Calculated properties

[DFT-r2SCAN] Ba2YAsO6 in Fm-3m (remark: without LO-TO splitting): highest zone-center phonon = 744 cm⁻¹
[DFT-PBEsol] Cs3RbBr8 in Cm: formation energy = -1.39 eV per atom
[DFT-r2SCAN] HfTiO4 in I41md, +3.6% uniaxial strain along [001], other dimensions held (remark: without LO-TO splitting): highest zone-center phonon = 781 cm⁻¹
[DFT (LDA)] AlGa2N3 in Imm2: volume = 10.8 Å³ per atom
[PET-OMat-S (machine-learned potential)] Zr4Mo4Al3Ga in Amm2, +2.4% biaxial strain in the (001) plane, other dimensions held: lowest optical phonon at the zone centre (negative if imaginary) = 63.20 cm⁻¹
[DFT-PBEsol] KHS in P21/m, -2.4% biaxial strain in the (001) plane: theoretical smallest direct gap = 3.311 eV
[DFT-HSE06] Hf2ZrTiSi2 in Fmm2: density of states within about 0.2 eV of the Fermi level = 0.288 states/eV per atom
[DFT-PBEsol] K2NaLiZn2Se4 in C222, on the lattice of K2NaLiZn2Te4: lowest optical phonon at the zone centre (negative if imaginary) = -29.24 cm⁻¹
[DFT-PBEsol] AgCuAl2S4 in I-4 (remark: without LO-TO splitting): highest zone-center phonon = 446 cm⁻¹
[DFT-PBEsol] Na4SeS in P4/mmm: bulk modulus = 28 GPa
[DFT-PBEsol] PtNiGeSi in Pmc21: density of states within about 0.2 eV of the Fermi level = 0.257 states/eV per atom, shear modulus (Hill average) = 79.55 GPa, Young's modulus (Hill average) = 206.8 GPa, Poisson's ratio (Hill average) = 0.300, longitudinal speed of sound in a polycrystal = 5.149 km/s, transverse speed of sound in a polycrystal = 2.753 km/s
[SevenNet-0 (machine-learned potential)] LiBiS2 in R-3m, +1.5% biaxial strain in the (0001) plane: volume = 22.1 Å³ per atom